Crystal; Case; Method; Remark; Result
gaseous ZrCl3(OAc); name: (acetato)trichlorozirconium; binary-encounter-Bethe (BEB) theory on G0W0 levels//ωB97X-D3(BJ); not checked against measurements; "electron-impact TICS at 12 eV 0.0930 Å²; electron-impact TICS at 15 eV 2.45 Å²; electron-impact TICS at 20 eV 7.24 Å²; electron-impact TICS at 30 eV 14.1 Å²; electron-impact TICS at 50 eV 19.9 Å²; electron-impact TICS at 70 eV 21.3 Å²"
gaseous ZrF(OH)3; name: fluorotrihydroxozirconium; binary-encounter-Bethe (BEB) theory on G0W0 levels//ωB97X-D3(BJ); not checked against measurements; "electron-impact TICS at 12 eV 0.0268 Å²; electron-impact TICS at 15 eV 1.05 Å²; electron-impact TICS at 20 eV 3.33 Å²; electron-impact TICS at 30 eV 6.71 Å²; electron-impact TICS at 50 eV 10.1 Å²; electron-impact TICS at 70 eV 11.3 Å²"
gaseous MoFCl5; name: pentachlorofluoromolybdenum; binary-encounter-Bethe (BEB) theory on G0W0 levels//ωB97X-D3(BJ); not checked against measurements; "electron-impact TICS at 12 eV 0.230 Å²; electron-impact TICS at 15 eV 2.84 Å²; electron-impact TICS at 20 eV 8.29 Å²; electron-impact TICS at 30 eV 15.5 Å²; electron-impact TICS at 50 eV 21.4 Å²; electron-impact TICS at 70 eV 22.6 Å²"
gaseous PbOCl; name: chlorooxolead; binary-encounter-Bethe (BEB) theory on G0W0 levels//ωB97X-D3(BJ); "not checked against measurements; too low, as an outer core shell is left out"; "electron-impact TICS at 12 eV 0.344 Å²; electron-impact TICS at 15 eV 1.80 Å²; electron-impact TICS at 20 eV 4.01 Å²; electron-impact TICS at 30 eV 6.82 Å²; electron-impact TICS at 50 eV 8.91 Å²; electron-impact TICS at 70 eV 9.21 Å²"
gaseous RuF2(OH); name: difluoro(hydroxo)ruthenium; binary-encounter-Bethe (BEB) theory on G0W0 levels//ωB97X-D3(BJ); not checked against measurements; "electron-impact TICS at 12 eV 0.135 Å²; electron-impact TICS at 15 eV 0.798 Å²; electron-impact TICS at 20 eV 2.69 Å²; electron-impact TICS at 30 eV 5.59 Å²; electron-impact TICS at 50 eV 8.38 Å²; electron-impact TICS at 70 eV 9.43 Å²"
gaseous ZrF4(AsH3); name: (arsine)tetrafluorozirconium; binary-encounter-Bethe (BEB) theory on G0W0 levels//ωB97X-D3(BJ); not checked against measurements; "electron-impact TICS at 12 eV 0.0456 Å²; electron-impact TICS at 15 eV 0.491 Å²; electron-impact TICS at 20 eV 3.02 Å²; electron-impact TICS at 30 eV 7.08 Å²; electron-impact TICS at 50 eV 11.0 Å²; electron-impact TICS at 70 eV 12.5 Å²"
gaseous SnCl4(thf); name: tetrachloro(tetrahydrofuran)tin; binary-encounter-Bethe (BEB) theory on G0W0 levels//ωB97X-D3(BJ); not checked against measurements; "electron-impact TICS at 12 eV 0.302 Å²; electron-impact TICS at 15 eV 3.75 Å²; electron-impact TICS at 20 eV 10.5 Å²; electron-impact TICS at 30 eV 20.2 Å²; electron-impact TICS at 50 eV 27.8 Å²; electron-impact TICS at 70 eV 29.2 Å²"
gaseous SnMe(OMe)3; name: trimethoxo(methyl)tin; binary-encounter-Bethe (BEB) theory on G0W0 levels//ωB97X-D3(BJ); not checked against measurements; "electron-impact TICS at 12 eV 0.641 Å²; electron-impact TICS at 15 eV 2.35 Å²; electron-impact TICS at 20 eV 6.95 Å²; electron-impact TICS at 30 eV 13.8 Å²; electron-impact TICS at 50 eV 19.7 Å²; electron-impact TICS at 70 eV 21.2 Å²"
gaseous RhFCl2; name: dichlorofluororhodium; binary-encounter-Bethe (BEB) theory on G0W0 levels//ωB97X-D3(BJ); not checked against measurements; "electron-impact TICS at 12 eV 0.195 Å²; electron-impact TICS at 15 eV 1.48 Å²; electron-impact TICS at 20 eV 4.35 Å²; electron-impact TICS at 30 eV 8.35 Å²; electron-impact TICS at 50 eV 11.8 Å²; electron-impact TICS at 70 eV 12.8 Å²"
gaseous SeO2Br; name: bromodioxoselenium; binary-encounter-Bethe (BEB) theory on G0W0 levels//ωB97X-D3(BJ); not checked against measurements; "electron-impact TICS at 12 eV 0.0801 Å²; electron-impact TICS at 15 eV 1.21 Å²; electron-impact TICS at 20 eV 3.47 Å²; electron-impact TICS at 30 eV 6.70 Å²; electron-impact TICS at 50 eV 9.53 Å²; electron-impact TICS at 70 eV 10.2 Å²"
gaseous NHSiMe3; name: trimethylsilylaminyl radical; binary-encounter-Bethe (BEB) theory on G0W0 levels//ωB97X-D3(BJ); not checked against measurements; "electron-impact TICS at 12 eV 0.361 Å²; electron-impact TICS at 15 eV 1.76 Å²; electron-impact TICS at 20 eV 5.42 Å²; electron-impact TICS at 30 eV 10.5 Å²; electron-impact TICS at 50 eV 14.5 Å²; electron-impact TICS at 70 eV 15.2 Å²"
gaseous Ga(OAc)3; name: tris(acetato)gallium; binary-encounter-Bethe (BEB) theory on Hartree-Fock orbitals with an ωB97M-V threshold; not checked against measurements; "electron-impact TICS at 12 eV 0.160 Å²; electron-impact TICS at 15 eV 1.07 Å²; electron-impact TICS at 20 eV 4.72 Å²"
gaseous AuCl(CO); name: carbonylchlorogold; binary-encounter-Bethe (BEB) theory on G0W0 levels//ωB97X-D3(BJ); not checked against measurements; "electron-impact TICS at 12 eV 0.457 Å²; electron-impact TICS at 15 eV 1.97 Å²; electron-impact TICS at 20 eV 4.56 Å²; electron-impact TICS at 30 eV 8.38 Å²; electron-impact TICS at 50 eV 11.5 Å²; electron-impact TICS at 70 eV 12.3 Å²"
gaseous WO2Et2; name: diethyldioxotungsten; binary-encounter-Bethe (BEB) theory on G0W0 levels//ωB97X-D3(BJ); not checked against measurements; "electron-impact TICS at 12 eV 0.341 Å²; electron-impact TICS at 15 eV 2.13 Å²; electron-impact TICS at 20 eV 6.51 Å²; electron-impact TICS at 30 eV 12.9 Å²; electron-impact TICS at 50 eV 18.2 Å²; electron-impact TICS at 70 eV 19.6 Å²"
gaseous InMeBr2; name: dibromo(methyl)indium; binary-encounter-Bethe (BEB) theory on G0W0 levels//ωB97X-D3(BJ); not checked against measurements; "electron-impact TICS at 12 eV 0.955 Å²; electron-impact TICS at 15 eV 3.43 Å²; electron-impact TICS at 20 eV 7.33 Å²; electron-impact TICS at 30 eV 12.0 Å²; electron-impact TICS at 50 eV 15.4 Å²; electron-impact TICS at 70 eV 15.8 Å²"
gaseous ZrF4(py); name: tetrafluoro(pyridine)zirconium; binary-encounter-Bethe (BEB) theory on G0W0 levels//ωB97X-D3(BJ); not checked against measurements; "electron-impact TICS at 12 eV 0.197 Å²; electron-impact TICS at 15 eV 1.24 Å²; electron-impact TICS at 20 eV 5.13 Å²; electron-impact TICS at 30 eV 11.6 Å²; electron-impact TICS at 50 eV 18.0 Å²; electron-impact TICS at 70 eV 20.2 Å²"